Simulation summary

| Crystal | Space group | Method | Unscreened plasma energy of the conduction electrons [eV] | Smallest principal value of unscreened ħω_p [eV] | ħω of the lowest plasmon [eV] | Plasmonic figure of merit −ε′/ε″ at 633 nm | Solar absorptance of an opaque sample [%] | Visible light transmission (VLT) through a 10 nm film [%] |
|---|---|---|---|---|---|---|---|---|
| MgIrPdZn | Pmmm, #47 | DFT-r2SCAN | 5.71 | 4.86 | 15.84 | 0.21 | 39 | 22 |
| CaRhPdSn2 | P4/nmm, #129 | DFT-r2SCAN | 4.41 | 3.40 | 12.42 | 0.55 | 38 | 34 |